Compound  Symmetry  Case  Method  Remark  Result
Ti2MnB6  R-3m  -  r2SCAN+rVV10  doubtful  ΔE_mix vs. P6/mmm MnB2 and P6/mmm TiB2 60.39 meV atom⁻¹
orthorhombic ZrSrO3  No. 62  (001)-oriented surface, slab thickness = 8.6 Å  HSE06@PBE  doubtful: a single step from semilocal orbitals may not be sound here  theoretical bandgap energy 5.24 eV